First-principles data

Task: estimate the HLE17 result for Cd2HgZnS4 (cadmium mercury zinc sulfide) [R3m] (uniaxial ε_[1-100] = +3%, ε⊥ = 0).
Answer: calculated band gap 1.44 eV

Task: estimate the vdW-DF-cx result for intermetallic Zr2Cd3 [P4/nmm] (remark: doubtful: it includes the strain energy of another functional's geometry).
Answer: formation energy -0.16 eV/atom